Cl-terminated Si0.5Ge0.5(100)-(2×1) (one Cl per dimer atom), O atom (in O3Ru; bonded to Ru, and to Si of the surface) of reacted RuO4 (split into O2Ru (on Ge and Si), O (on Ge and Si) and O (on Si)), coverage 0.82 per nm²; r²SCAN+rVV10 (remark: one random arrangement of the alloy; other products may be lower); O–Ru bond length: 1.95 angstrom; d(O–Si_surf): 1.61 angstrom; height h above the top non-H atom of the adsorbate-free slab: -0.7 angstrom